Simulation summary

According to RPBE, RbLiFBr in R3m, #160 has a conduction-band effective mass of 0.47 m_e. At the r2SCAN meta-GGA level, a two-dimensional structure of MgFeClBr3 shows a largest local magnetic moment (spin contribution) of 3.562 μ_B.